Computed values

| Formula | Space group | Case | Functional | Computed E_gap [eV] | observed |
|---|---|---|---|---|---|
| S1 Se7 Si3 Sn1 | P1 | - | HSE06 | 2.89 | - |
| As2 In3 Sb1 | P3m1 | (11-20) slab, 8.8 Å film | HSE06 | 1.40 | - |
| WS2 (tungsten disulfide) | - | 2D form | RPBE | 0.00 | - |
| Ca1 Te3 Zr1 | Pnma | - | HSE06 | 0.45 | - |
| Na2NbSbO6 | R3 | - | r2SCAN | 3.16 | - |
| Li1 N1 O2 | Imm2 | - | r2SCAN | 2.55 | - |
| Nb3As3IBr2 | Cm | - | LDA | 0.00 | - |
| Cd1 Se1 Te1 Zn1 | R3m | (11-20) slab, 19.7 Å film | HSE06@PBE | 1.72 | - |
| As2 Ga1 In1 | P3m1 | - | HSE06 | 0.47 | Ga0.5In0.5As (alloy): band gap = 0.8 eV (polycrystal, 100 K, direct, n = 5e16 to 2.5e18 cm-3, photoconductivity) |
| Mg1 Te3 Zn2 | P3m1 | (11-20) slab, 4.4 Å film | vdW-DF-cx | 2.84 | - |
| S1 Se1 Sn1 Zn1 | R3m | - | rev-vdW-DF2 | 0.84 | - |
| Sc3TiN4 | Pm-3m | - | vdW-DF-cx | 0.00 | - |
| K1 Na3 Te2 | P-4m2 | - | PBE | 1.98 | - |
| Ga3 In3 S1 Se2 Te3 | - | 2D form | HSE06 | 1.06 | - |
| S1 Se1 Ti2 | P-6m2 | - | vdW-DF-cx | 0.00 | - |
| GaP | - | (110) film, about 8 Å thick | SCAN | 1.46 | - |
| Ni1 Pt1 Sb2 Y2 | P-4m2 | - | HSEsol | 0.20 | - |
| Ge1 Hf1 O8 Si1 Zr1 | I-4 | - | HSE06@PBE | 6.23 | - |
| C1 N1 Nb2 | Imm2 | - | r2SCAN | 0.00 | - |
| zincblende cadmium sulphide | F-43m | (110) slab, 10.3 Å film | HSE06@PBE | 2.47 | bulk CdS (sphalerite, F-43m): band gap = 2.42 eV (298 K) |
| Al1 N2 Sc1 | R-3m | (10-10) slab, 5.3 Å film | HSE06 | 1.66 | - |
| CrOCl | Pmmn | sheet, 3 layers | HSEsol | 3.21 | bulk CrOCl (Pmmn): band gap = 3.2 eV |
| KCl (potassium chloride) | - | (001) slab, 12.5 Å film | HSE06 | 6.24 | bulk KCl (rock-salt, Fm-3m): band gap = 8.5 eV (approximate) |
| Cd2 Se1 Te1 | P3m1 | (11-20) slab, 4.4 Å film | PBE | 2.38 | - |